First-principles data

When gaseous Ti(C5Me5)(OMe)2⁻ (singlet, anion of: dimethoxo(pentamethylcyclopentadienyl)titanium) is calculated with ωB97X-D3(BJ) (remark: a ground state's spin is unsure; more diffuse functions might bind the anion more; the ion is at best metastable), the shortest distance from the central titanium atom to a ligand carbon atom is 2.297 angstrom, the maximum Ti–C distance (central atom to ligand) is 2.379 angstrom, the titanium–oxygen distance (centre to ligand) is 1.889 angstrom, the C5Me5-Ti-O angle is 124 degrees and the ∠O–Ti–O is 112 deg. When gaseous CuF(OH)⁻ (singlet, anion of: fluoro(hydroxo)copper) is calculated with ωB97X-D3(BJ), the E$_{ZPE}$ is 0.370 eV. When the gas-phase dissociation InH(OMe)2 → In(OMe)2 + H is calculated with PBE0-D3(BJ)//ωB97X-D3(BJ) (remark: not checked against measurements), the bond dissociation energy D_0 is 2.70 eV. When the reaction N-H* + Hf(OiPr)4 → N-Hf(OiPr)3* + iPrOH (Hf(OiPr)4 = tetraisopropoxohafnium) at a full inhibitor layer of acetic acid (bound by AcOH + NH2* → C2H3O2* + NH3; 4.3 per nm²), less one molecule per cell, on amorphous Si3N4 with 4.3 NH2 and 4.3 NH per nm² (1.16 nm² cell, gas at 10 Pa) is calculated with transition-state theory on r2SCAN+rVV10 (remark: not checked against measurements; crowded by its periodic images; its edge-sharing tetrahedra may be unusually reactive; one patch of a glass that a learned potential made; the slab has a lower form; with estimated vibrations), the log₁₀ of the net reaction rate per surface site (s⁻¹) at 150 °C, side reactions ignored is -2.8, the log₁₀ of the net reaction rate per surface site (s⁻¹) at 250 °C, side reactions ignored is -3.5 and the log₁₀ of the net reaction rate per surface site (s⁻¹) at 350 °C, side reactions ignored is -3.9. When substitutional S on the Al site at the Σ3 (111)[1$\bar{1}$0] symmetric tilt grain boundary of CsCl-type RhAl (one impurity atom per 0.61 nm²) is calculated with PBEsol (remark: not checked against measurements; the fracture surfaces are metastable), the change in ideal work of separation per segregant atom, Rice-Wang thermodynamic model, segregant at its most favourable site on either fracture surface (negative if embrittling) is -2.13 eV. We ran PBEsol at r2SCAN's lattice on a carbon dopant on an aluminum site in sapphire (Al$_2$O$_3$) (charge +3, C1 but nearly C3 symmetry, local vibrational mode: the 2nd highest of 3) (remark: its lab check passed, but had no case like this) and found that its harmonic frequency ω is 1380 1/cm. When the gas-phase dissociative ionization e⁻ + WCp(NO) → W(NO) + Cp⁺ + 2 e⁻ is calculated with PBE0-D3(BJ)//ωB97X-D3(BJ) (remark: not checked against measurements; a ground state's spin is unsure), the thermochemical reaction threshold ΔE(0 K) is 12.42 eV. When Be on Zn's site in ZnInGaO4 (R3m) (ordered model, neutral, 1e20 defects/cm³, averaged over directions) is calculated with r2SCAN + T-matrix and Boltzmann transport (remark: this method missed its lab check; the real, disordered material conducts heat much less well; probably a little high, from the phonon mesh), the relative lowering of the 300 K lattice thermal conductivity is 10 % and the 300 K thermal resistivity rise due to defects is 4.5 m K/kW. We ran rev-vdW-DF2 with spin-orbit coupling on a 4-layer stack of H-MoTe2 in AbA BcB AbA BcB stacking (sites lettered from the bottom, anions in capitals, doped by two symmetric gates, carriers at 300 K, atoms held fixed) (remark: not checked against measurements) and found that its fraction of carriers in layer 1 from the bottom at a hole density of 3×10¹³ cm⁻² is 0.27, its fraction of carriers in layer 2 from the bottom at a hole density of 3×10¹³ cm⁻² is 0.25, its fraction of carriers in layer 3 from the bottom at a hole density of 3×10¹³ cm⁻² is 0.08, its fraction of carriers in layer 4 from the bottom at a hole density of 3×10¹³ cm⁻² is 0.40, its fraction of carriers in layer 1 from the bottom at a hole density of 1×10¹³ cm⁻² is 0.15 and its fraction of carriers in layer 2 from the bottom at a hole density of 1×10¹³ cm⁻² is 0.36. We ran LAK on r2SCAN geometries on 3C-SiC (F-43m) with Sb on 3.7% of the Si sites (1.8×10²¹ cm⁻³) (periodic array of neutral dopants, at the undoped r2SCAN lattice, no spin-orbit coupling) (remark: not checked against measurements) and found that its impurity scattering potential for electrons (rms matrix element times cell volume) at q = 0.96 Å⁻¹ and 0.89 eV from the conduction band edge is 7 eV Å³. When an O atom (bonded to C, and to Ru of the surface; accepting an H bond from O) of intact adsorbed acetylacetone (enol) on (2×2)-O_hcp/Ru(0001) at θ_O = 0.25 (coverage 0.99 × 10¹⁴ cm⁻²) is calculated with RPBE ΔSCF on r2SCAN+rVV10 geometries (remark: its lab check passed, but had no case like this), the Fermi-referenced O 1s XPS binding energy calibrated to a single measured peak is 531.42 eV. We ran vdW-DF2 on SiH2(NEt2)2 adsorbed on bare Mo(110) (coverage 0.65 per nm², reacted: split into SiC8H21N2 (on Mo) and H (on Mo), 1 C-H bond opened) (remark: the same calculation in r2SCAN+rVV10 missed its lab check; other products may be lower) and found that its E$_{ads}$ for reactive adsorption from the gas phase (negative if exothermic) is -1.62 eV. We ran HSE06 ΔSCF on r2SCAN+rVV10 geometries on a C atom (in C8H24N4Ta; bonded to 3 H and N; one of 8 alike) of reacted Ta(NMe2)5 (split into C8H24N4Ta (on O) and C2H6N (on Si)) on dried amorphous SiO2, with strained, exposed Si and 1.4 free OH per nm² (coverage 0.69 per nm²) (remark: not checked against measurements; one small patch, and a learned potential made the glass; the surface is metastable, as it has a lower form; other products may be lower) and found that its core-level C 1s binding-energy shift (relative to C bonded to 3 H and N in gaseous Ta(NMe2)5) is 0.23 eV. We ran transition-state theory on PBE0-D3(BJ) on the gas-phase reaction SbH2(NEt2) → SbH + HNEt2 (remark: not checked against measurements; the products need a change of spin) and found that its base-10 logarithm of the high-pressure limiting rate constant (in s⁻¹) at 200 °C is -4.0, its base-10 logarithm of the high-pressure limiting rate constant (in s⁻¹) at 300 °C is -1.0 and its base-10 logarithm of the high-pressure limiting rate constant (in s⁻¹) at 400 °C is 1.1. When the Ir-Ir contact between fcc (111) faces with interfacial C at 12.1 at/nm² (stack given from the bottom upwards, close-packed rows parallel, two leads in alignment) is calculated with r2SCAN + Landauer transport (remark: this method missed its lab check on sharp joins of pure metals; an idealized interface; a lower structure may exist), the resistance-area product is 1.36 fΩ m², the R̄ is 72.1 % and the Landauer G/A is 0.5290 ×10¹⁵ S/m². We ran PBEsol + transition-state theory with r2SCAN vibrations on trigonal Al3 Pd2 (P$\bar{3}$m1) (Pd excess of 0.2 at.%) (remark: the same calculation in r2SCAN missed its lab check on diffusion in compounds; a lower path may exist) and found that its in-plane (basal) diffusion activation energy Q of Pd at 300 °C (net atomic transport, not tracer) is 2.10 eV, its log10[D_Pd (cm² s⁻¹)] for net mass transport, not tracer diffusion, at 100 °C, ⊥ c is -31.0, its log10[D_Pd (cm² s⁻¹)] for net mass transport, not tracer diffusion, at 300 °C, ⊥ c is -21.1 and its log10[D_Pd (cm² s⁻¹)] for net mass transport, not tracer diffusion, at 400 °C, ⊥ c is -18.3. When an O atom (bonded to 2 In and 2 Zn; 3.50 Å from the defect) at an O vacancy (charge +2; the missing O was bonded to 1 In and 3 Zn; nearest metals Zn at 2.1 Å, In at 2.2 Å, Zn at 2.3 Å, Zn at 2.4 Å and In at 3.4 Å) in amorphous In-Zn-O with In:Zn = 1:3 is calculated with r2SCAN (remark: such values missed their lab check; a learned potential made the glass; includes a lasting rearrangement of the glass), the C_Q(¹⁷O) is -2.35 MHz and the quadrupole asymmetry parameter η is 0.83. When the reactant complex of the gas-phase ligand exchange WO2Cl2 + Al(CH3)3 → WO2(CH3)Cl + Al(CH3)2Cl (singlet) is calculated with PW6B95-D3(BJ)//ωB97X-D3(BJ) (remark: not checked against measurements), the 298 K enthalpy referenced to the isolated reactants is -65.6 kJ/mol. When the second transition state in the aqueous cleavage of the Ge-Ge bond of GeH(OH)2-GeH3 (a cluster model of germanium) by HF2⁻ (3 further explicit waters, etchant at 1 mol/L, associative path; at this point: Ge-Ge breaks) is calculated with B3LYP-D4/C-PCM, the length of the Ge–Ge bond to the leaving group is 3.516 angstrom and the modulus of the imaginary frequency ω$_i$ is 65 1/cm. When the C–N pair (neutral atoms, isolated) (most stable electronic state found) is calculated with scalar-relativistic r2SCAN, the highest occupied molecular orbital energy at a separation of 0.05 Å is -4.26 eV, the highest occupied molecular orbital energy at a separation of 0.07 Å is -5.05 eV, the highest occupied molecular orbital energy at a separation of 0.1 Å is -4.85 eV, the highest occupied molecular orbital energy at a separation of 0.125 Å is -4.48 eV, the highest occupied molecular orbital energy at a separation of 0.15 Å is -3.91 eV and the highest occupied molecular orbital energy at a separation of 0.2 Å is -3.26 eV. When the reaction HF(g) → F(surface) + 1/2 H2(g) on copper (111) surface, bare before adsorption, with 9.1 × 10¹⁴ F atoms/cm² adsorbed (simulation cell with a 0.66 nm² cross-section parallel to the surface) is calculated with r2SCAN+rVV10 (remark: this method missed its lab check), the mean energy change of the reaction on going from zero to this coverage is -0.28 eV. We ran DD-RSH-CAM on an iron interstitial in cubic GaP (remark: a lower state may be missing; a less sure level; this method missed its lab check on levels) and found that its zero-phonon line energy E$_{ZPL}$ for capture of an electron by the defect with charge +2 is 1.24 eV, its lattice reorganization energy λ (e⁻ capture, initial q = +2) is 0.16 eV, its mean phonon energy of the q → q − 1 electron-capture transition with q = +2 is 29 meV, its lower limit on the Huang–Rhys factor for electron capture by a center of charge +2 is 5.5, its classical activation energy for non-radiative electron capture by a centre of charge +2 is 1.81 eV and its PL band maximum ħω_max for radiative capture of a CBM electron in charge state +2 is 1.08 eV. We ran RPBE on rescaled r2SCAN geometries on cleavage through a sheet of Li on Al sites in the (111) plane of cubic Al (Fm$\bar{3}$m) (Li areal density 3.63 nm⁻², i.e. 1 per 4 in-plane primitive cells, uncharged cell, interlayer spacing 2.30 Å at the cut) (remark: not checked against measurements) and found that its rigid ΔW$_{sep}$ per Li atom (doped minus pure crystal) is -0.17 eV, its ideal cleavage strength (rigid separation, estimated at the opening where the r2SCAN stress peaks) is 10.3 GPa and its estimated change in peak cohesive stress (σ$_{max}$ − σ$_{max}$,pure)/σ$_{max}$,pure at the r2SCAN peak-traction opening is -4.5 %. When the reaction SiHCl3(g) → SiHCl2* + Cl* (dissociative adsorption) at neighbouring atoms of two dimers in one row (bare Si and bare Si) on otherwise H-saturated Si(001)(2×1) (cell cross-section 2.36 nm² parallel to the surface) is calculated with HSE06-D3(BJ)//r2SCAN+rVV10 (remark: not checked against measurements), the precursor-state adsorption energy before reaction (negative = bound) is -0.59 eV and the reaction energy relative to the separated reactants is -2.81 eV.